First-principles data

HSE predicts that the neutral point defect Vac_As (site 2 of 2) in rhombohedral HfAs (space group R3m) (28 atoms per supercell) has a density of states within about 0.4 eV of the Fermi level of 0.260 states/eV per atom. N12 gives the (001) surface of PdGa (space group P213) (7.3 Å film) a density of states within about 0.2 eV of the Fermi level of 0.326 states/eV per atom. DFT-LDA gives the (110) surface of tetragonal Ti2CoPd (space group P4/mmm) (9.9 Å slab) a work function of 4.30 eV. r2SCAN+D3(BJ) predicts that monoclinic ordered In0.25Ga0.75Te0.5S0.5 (space group Pm) has a mean distance from Ga to its 4 nearest neighbours of 2.496 Å and a mean distance from In to its 4 nearest neighbours of 2.706 Å.